We ran GGA-PBE on RuRh (R-3m) and found that its DOS near EF (about ±0.2 eV) is 0.999 states/eV per atom, its ⟨vF⟩ is 6.238 10⁵ m/s, its ħω_p (directional average) is 9.343 eV, its Drude ħω_p (ab-plane component) is 9.596 eV, its intraband plasma frequency ωp (E ∥ c) is 8.815 eV and its direction-averaged ρλ is 4.096 10⁻¹⁶ Ω m².